Calculated properties

Ti15VO24 (titanium vanadium oxide) [P1] by r²SCANh -> E_f -3.19 eV/atom
Sr3CaTi4O12 [Pm] by GGA-PBEsol -> E_f -3.24 eV/atom
A15 Ta3Sn by r²SCAN -> E_f -0.08 eV/atom
gray arsenic by r²SCAN+rVV10 -> E_f 0.00 eV/atom; vs lab value: As (γ, yellow): formation enthalpy = 3.53 kcal/mol, or 0.153 eV/atom (298 K, relative to α gray As)
FeB2 [Pnma] by r²SCAN -> E_f -0.14 eV/atom
Na4(O2)3 [R3c] by r²SCAN -> E_f -0.99 eV/atom
LuMn5Al7 [Imm2] by r²SCAN -> E_f -0.32 eV/atom
KCu2TaSe4 (potassium copper tantalum selenide) [Ama2] by r²SCANh -> E_f -0.91 eV/atom
PtCrO4 (platinum chromium oxide) [I41md] by r²SCAN -> E_f -1.41 eV/atom
Na3Ni2O5 [P-1] by r²SCAN+U -> E_f -1.32 eV/atom
MgCr2B2 (magnesium chromium boride) [I4/mmm], spin polarisation off by r²SCAN -> E_f 0.06 eV/atom
intermetallic Sc3MgCo8 [R3m] by r²SCAN -> E_f -0.22 eV/atom
intermetallic Hf6NiBi2 [P-62m] by r²SCAN -> E_f -0.31 eV/atom
ordered ZnSnSb0.5P1.5 [C2] by HSE06 -> E_f -0.19 eV/atom
ordered K0.8Na0.2Cl [R-3m] by r²SCAN+rVV10 -> E_f -2.25 eV/atom
Ga3Te (gallium telluride) [R-3m] by r²SCAN+rVV10 -> E_f -0.01 eV/atom
ordered Sr0.75Ca0.25O [Pm-3m] by r²SCAN -> E_f -3.00 eV/atom
intermetallic TaTc [Pm-3m] by r²SCAN -> E_f -0.58 eV/atom
Hf2MnSi2 (hafnium manganese silicide) [C2/m] by r²SCAN -> E_f -0.73 eV/atom
CrTiTe4 [C2/m] by r²SCAN -> E_f -0.59 eV/atom
RbScO2 (rubidium scandium oxide) [P63/mmc] by r²SCAN -> E_f -2.94 eV/atom
intermetallic TmAu3Al7 [R-3c] by r²SCAN -> E_f -0.55 eV/atom
AgCd2InS4 [Pmn21] by r²SCAN+rVV10 -> E_f -0.67 eV/atom
B2 LaMg [Pm-3m] by r²SCAN -> E_f -0.12 eV/atom; vs lab value: formation enthalpy = -17.991 kJ/mol (298 K)